## α-cristobalite SiO$_2$(101) surface with 4.9 single silanol groups per nm², band of the Si-O stretch of OH bonded to Si (mixed with the motion of the slab's own bonds; the higher in wavenumber of 2 such; one mode per cell) at the reacting site after the step O-H* + Hf(MeCp)2Me(OMe) → O-Hf(MeCp)2(OMe)* + CH4, simulation cell of 1.6 nm²
DFT-PBEsol results
remark: not checked against measurements; the product may have lower forms; rough, from few k-points
infrared intensity per cell, sum of the two in-plane polarizations: 18 km/mol